Simulation summary

Formula & Symmetry & Case & Theory & Remark & Result \\
\hline
VTi & P4/nmm & - & MEAM (force field) & without LO-TO splitting & top optical phonon 356 cm⁻¹ \\
InLiFr$_{2}$Cl$_{6}$ & Fm$\bar{3}$m & neutral $\mathrm{v_{Fr}}$ defect, supercell size: 30 atoms & HISS & doubtful & net spin moment of the cell 1 μB \\
plumbous chloride & - & (001) film, approx. thickness 9 Å, F instead of the outermost Cl & rev-vdW-DF2 & - & mean distance to the nearest neighbour 2.617 Å; height between the outermost atoms 6.264 Å; distance from a replaced site to the nearest atom of the rest of the film 2.440 Å \\
Zn$_{3}$Sr$_{2}$O$_{5}$ & - & (010) film, roughly 8 angstroms thick, using the ordered phase's crystallographic axes, outermost zinc atoms replaced by magnesium & vdW-DF3-opt1 & - & ionization potential 4.5 eV \\